Relaxed structures from a DFT study of Co on Ga's site in GaAs (F-43m)

They can include metastable forms, forms that only their symmetry keeps from distorting, and reference structures, such as a clean host or a free molecule. Many lattices were held, and may come from another functional. Learned potentials proposed many of the starting structures, and made any amorphous part.

A supercell with the defect (108 As, 1 Co and 107 Ga atoms, charge -1, net moment 3 μB), relaxed in HSE06:
216
Lattice="0 0 -17.0037 17.0042 0 0 0 -17.0043 0" pbc="T T T"
Ga 2.821 -14.186 -16.977
Ga 14.182 -2.821 -16.976
Co 0.001 -0.003 -16.999
As 1.399 -15.607 -15.611
As 7.082 -15.588 -15.589
As 12.765 -15.589 -15.59
As 9.921 -12.755 -15.587
As 15.589 -12.767 -15.59
As 4.254 -12.749 -15.589
As 1.416 -9.921 -15.588
As 7.087 -9.918 -15.586
As 12.755 -9.921 -15.586
As 4.249 -7.082 -15.586
As 9.918 -7.086 -15.586
As 15.588 -7.083 -15.588
As 12.748 -4.255 -15.588
As 1.414 -4.237 -15.588
As 7.083 -4.248 -15.587
As 4.238 -1.414 -15.591
As 9.921 -1.416 -15.588
As 15.603 -1.398 -15.608
Ga 2.82 -16.974 -14.188
Ga 0.029 -14.183 -14.184
Ga 5.666 -14.169 -14.169
Ga 11.346 -14.178 -14.178
Ga 2.835 -11.339 -14.169
Ga 8.504 -11.338 -14.17
Ga 14.178 -11.347 -14.178
Ga 0 -8.502 -14.171
Ga 5.666 -8.5 -14.17
Ga 11.338 -8.504 -14.17
Ga 2.825 -5.658 -14.178
Ga 8.5 -5.666 -14.171
Ga 14.17 -5.666 -14.169
Ga 5.658 -2.825 -14.178
Ga 11.338 -2.835 -14.169
Ga 16.974 -2.821 -14.183
Ga 8.502 0.001 -14.173
Ga 14.184 -0.026 -14.183
As 4.254 -15.588 -12.75
As 9.92 -15.587 -12.755
As 15.587 -15.588 -12.767
As 7.086 -12.752 -12.753
As 12.755 -12.756 -12.755
As 1.416 -12.749 -12.75
As 4.251 -9.918 -12.753
As 9.92 -9.92 -12.753
As 15.587 -9.92 -12.755
As 1.417 -7.083 -12.754
As 7.084 -7.084 -12.753
As 12.752 -7.086 -12.752
As 9.917 -4.251 -12.753
As 4.247 -4.247 -12.755
As 1.413 -1.415 -12.768
As 7.083 -1.416 -12.755
As 12.748 -1.415 -12.75
As 15.588 -4.255 -12.749
Ga 5.668 -17.003 -11.336
Ga 2.835 -14.17 -11.339
Ga 8.503 -14.171 -11.337
Ga 14.178 -14.178 -11.345
Ga 0.001 -11.335 -11.335
Ga 5.668 -11.337 -11.336
Ga 11.34 -11.34 -11.338
Ga 2.833 -8.5 -11.337
Ga 8.502 -8.502 -11.337
Ga 14.171 -8.504 -11.337
Ga 5.664 -5.664 -11.339
Ga 11.336 -5.668 -11.336
Ga 17.002 -5.669 -11.335
Ga 2.825 -2.825 -11.346
Ga 8.5 -2.833 -11.338
Ga 14.169 -2.835 -11.339
Ga 0.001 0 -11.348
Ga 11.335 -0.001 -11.335
As 1.415 -15.587 -9.922
As 7.086 -15.587 -9.918
As 12.755 -15.586 -9.921
As 4.251 -12.753 -9.918
As 9.92 -12.754 -9.919
As 15.587 -12.754 -9.921
As 1.417 -9.917 -9.917
As 7.085 -9.919 -9.919
As 12.753 -9.92 -9.919
As 4.251 -7.084 -9.919
As 9.919 -7.085 -9.919
As 15.586 -7.086 -9.917
As 7.084 -4.251 -9.92
As 12.752 -4.251 -9.918
As 1.416 -4.248 -9.921
As 4.248 -1.417 -9.921
As 9.917 -1.417 -9.918
As 15.587 -1.415 -9.922
Ga 0 -14.172 -8.502
Ga 5.666 -14.171 -8.501
Ga 11.338 -14.171 -8.502
Ga 2.833 -11.338 -8.501
Ga 8.503 -11.338 -8.502
Ga 14.171 -11.338 -8.502
Ga -0.001 -8.502 -8.501
Ga 5.667 -8.502 -8.502
Ga 11.337 -8.502 -8.502
Ga 2.833 -5.666 -8.503
Ga 8.502 -5.667 -8.502
Ga 14.171 -5.667 -8.501
Ga -0.001 -2.831 -8.502
Ga 5.666 -2.833 -8.504
Ga 11.338 -2.833 -8.501
Ga 2.832 0.001 -8.502
Ga 8.502 0.001 -8.502
Ga 14.173 0 -8.502
As 4.249 -15.587 -7.084
As 9.918 -15.587 -7.086
As 15.588 -15.588 -7.082
As 1.417 -12.754 -7.084
As 7.084 -12.753 -7.084
As 12.753 -12.753 -7.085
As 4.251 -9.919 -7.084
As 9.919 -9.919 -7.085
As 15.587 -9.918 -7.086
As 1.417 -7.086 -7.086
As 7.085 -7.085 -7.085
As 12.753 -7.084 -7.084
As 4.251 -4.251 -7.087
As 9.92 -4.251 -7.085
As 15.587 -4.249 -7.084
As 1.416 -1.416 -7.083
As 7.086 -1.417 -7.087
As 12.755 -1.417 -7.084
Ga 11.336 -17.003 -5.668
Ga 2.827 -14.177 -5.659
Ga 8.502 -14.171 -5.666
Ga 14.17 -14.17 -5.664
Ga 5.666 -11.339 -5.665
Ga 11.337 -11.337 -5.667
Ga 17.002 -11.336 -5.668
Ga 2.834 -8.503 -5.666
Ga 8.503 -8.502 -5.667
Ga 14.171 -8.501 -5.666
Ga 0.001 -5.669 -5.668
Ga 5.668 -5.667 -5.668
Ga 11.339 -5.665 -5.665
Ga 2.835 -2.835 -5.666
Ga 8.503 -2.834 -5.667
Ga 14.177 -2.827 -5.659
Ga 0.001 -0.001 -5.655
Ga 5.668 -0.001 -5.669
As 12.751 -15.59 -4.254
As 9.919 -12.753 -4.251
As 15.589 -12.751 -4.253
As 7.085 -9.92 -4.251
As 12.753 -9.919 -4.25
As 4.251 -7.085 -4.252
As 9.92 -7.084 -4.251
As 1.415 -4.255 -4.255
As 7.086 -4.251 -4.252
As 4.255 -1.416 -4.255
As 1.416 -15.589 -4.24
As 7.083 -15.587 -4.25
As 4.249 -12.755 -4.249
As 1.417 -9.92 -4.25
As 15.587 -7.084 -4.249
As 12.755 -4.249 -4.249
As 9.92 -1.417 -4.25
As 15.589 -1.417 -4.239
Ga 14.188 -16.977 -2.821
Ga 5.66 -14.177 -2.827
Ga 11.34 -14.17 -2.834
Ga 16.976 -14.188 -2.819
Ga 2.827 -11.345 -2.826
Ga 8.502 -11.338 -2.833
Ga 14.17 -11.34 -2.834
Ga 0.001 -8.503 -2.831
Ga 5.667 -8.503 -2.833
Ga 11.338 -8.502 -2.833
Ga 2.835 -5.666 -2.834
Ga 8.503 -5.667 -2.833
Ga 14.178 -5.66 -2.826
Ga 0.028 -2.82 -2.82
Ga 5.665 -2.835 -2.835
Ga 11.345 -2.827 -2.826
Ga 2.82 -0.029 -2.82
Ga 8.502 0 -2.832
As 4.239 -15.589 -1.417
As 9.922 -15.588 -1.416
As 15.611 -15.611 -1.396
As 1.416 -12.765 -1.416
As 7.084 -12.755 -1.418
As 12.751 -12.751 -1.415
As 4.25 -9.92 -1.417
As 9.918 -9.918 -1.417
As 15.589 -9.922 -1.416
As 1.416 -7.083 -1.416
As 7.086 -7.086 -1.417
As 12.755 -7.084 -1.417
As 4.254 -4.254 -1.416
As 9.92 -4.25 -1.417
As 15.589 -4.24 -1.415
As 1.397 -1.395 -1.398
As 7.082 -1.415 -1.417
As 12.765 -1.417 -1.416
Ga 8.502 -14.173 0
Ga 14.186 -14.187 -0.028
Ga 0.001 -11.349 0
Ga 5.669 -11.335 0.001
Ga 11.337 -11.337 -0.002
Ga 2.832 -8.502 0.001
Ga 8.503 -8.502 -0.001
Ga 14.173 -8.503 0.001
Ga 0 -5.656 0
Ga 5.668 -5.668 -0.001
Ga 11.335 -5.669 0.001
Ga 2.82 -2.819 -0.03
Ga 8.502 -2.832 -0.001
Ga 5.656 0 -0.001
Ga 11.348 -0.001 -0.001
